First-principles data

SnPbTe2 (Pmn2_1); PBE (remark: doubtful: it includes the strain energy of another functional's geometry); formation energy -0.34 eV/atom
In2AlN2Sb (Imm2); r²SCAN (remark: doubtful: it includes the strain energy of another functional's geometry); formation energy -0.13 eV/atom
Ag4CuNiGe2 (Pmm2); PBE; formation energy 0.12 eV/atom
AuAgCl2 (R3m); PBEsol; formation energy -0.13 eV/atom